DFT results

According to r2SCAN meta-GGA, Sr2Ga3Al5 (space group P2) (at 2 GPa) has a density of states within about 0.2 eV of the Fermi level of 0.209 states/eV per atom.